1. Ir(C2H4) adsorbed on Ir(111) precovered with 3.9 CO per nm², 1.03 nm² cell: r2SCAN+rVV10//rev-vdW-DF2 (remark: the same calculation in rev-vdW-DF2 missed its lab check on clean surfaces) formation energy (against Ir(s), CH4(g) and H2(g)) 2.42 eV, change in adsorption energy from the clean surface (positive if weaker) 0.22 eV
2. transition state for C diffusion into Pd(111), 1.7 C/nm², most stable surface site ↔ most stable subsurface site within the top 2.15 Å: rev-vdW-DF2 largest displacement of a host atom 0.26 Å, strain energy of the host lattice 0.58 eV